Computed values

Task: estimate the r2SCAN+rVV10 result for SnRb2I2Br4 [I4/m].
Answer: formation energy from the elements -1.26 eV per atom

Q: What does DFT (r2SCAN) give for Cs2RbKBr4 [R-3m]?
A: The magnetization M is 0.00 μB/atom.

Task: estimate the r2SCAN+rVV10 result for LiCa2LuSe4 [Cmmm].
Answer: εs 19.6

Task: estimate the DFT (r2SCAN) result for KNaPb2O3 [P2221].
Answer: magnetization M 0.00 μB/atom